When cubic Cs2SrFeO6 (Fm-3m) is calculated with HSE (remark: not the ground state), the net magnetization is 0.60 μB per atom.
When monoclinic Ge2Si3C3 (Pm) is calculated with GGA-PBEsol, the DOS within ~0.2 eV of EF is 0.169 states/eV per atom.
We ran r²SCAN on tetragonal Mg5CdZn4Sn2 (I4/mmm) (remark: doubtful: the cell and its end members may not have kept one structure) and found that its E_mix (ref. Mg3Zn2Sn and Cd3Zn2Sn, both P4/mmm) is 2.259 meV atom⁻¹.
When tetragonal Rb2MgSiTe4 (I-42m) is calculated with GGA-PBEsol, the V/N is 33.7 A^3/atom.
When tetragonal SrCuSeF (P4/nmm) (+2% axial strain along [110] at fixed cross-section) is calculated with PET-OMAD-S (machine-learned potential), the lowest optical-branch frequency at the BZ center (negative for an imaginary mode) is 40.88 cm-1.
When monoclinic In2GaAlP3Sb (Cm) (biaxial ε∥ = -1%, (001) plane) is calculated with r²SCAN, the E_strained − E_unstrained is 1.628 meV atom⁻¹ and the average in-plane stress (σxx + σyy)/2 (tensile > 0) is -1.057 GPa.
We ran GGA-PBEsol on monoclinic Lu2NSeF (C2/m) and found that its static dielectric constant ε0 is 17.7.
When MgCd2HgSe4 (I-42m) (-1.2% biaxial strain in the (001) plane) is calculated with OFR2, the E_strained − E_unstrained is 1.229 meV atom⁻¹ and the average in-plane stress (σxx + σyy)/2 (tensile > 0) is -0.505 GPa.